Calculated properties

Q: What does r2SCAN give for an O vacancy with added N near the interface of amorphous SiO2 on amorphous InGaZnO4 (model 2) (6.6 Å into the amorphous InGaZnO4 from interface 1) (remark: one site in one model; the glass itself may hold the carrier; includes a wider rearrangement of the stack; an unsure charge correction; the same calculation in HSE06 missed its lab check)?
A: The ε(+4/-1) − E$_{VBM}$, a-InGaZnO$_{4}$ is 0.75 eV.